Q: What does HSE06 on r2SCAN geometries give for the recoil ejection of SiF3 from the surface of Si(100)(2×1) with H–Si–Si–H dimers after taking up 2.5 × 10¹⁴ HF/cm² (SiF<sub>3</sub> group with 1 Si–Si back-bond and its Si at 0.93 Å below the outermost atom, launched as a whole along the outward normal, 1.18 nm² surface cell, T = 0 K) (remark: the same calculation in r2SCAN missed its lab check on differences between elements' cohesive energies)?
A: The unrelaxed removal energy of neutral SiF<sub>3</sub> (all atoms fixed) is 2.75 eV.